Calculated properties

When substitutional manganese on the silicon site in beta-Si3N4 (charge +1, spin 1, about Cs symmetry, nucleus: N with 1 Mn at 1.74 Å and 2 Si at 1.78 Å, 1.74 Å from the atom with the most spin) is calculated with r2SCAN on HSE06 geometries (remark: in a test radical the isotropic part was over 25% off the all-electron value), the ¹⁴N Fermi contact hyperfine constant is -4.69 MHz and the axial part b of the ¹⁴N hyperfine interaction (A∥ = a_iso + 2b) is 1.18 MHz.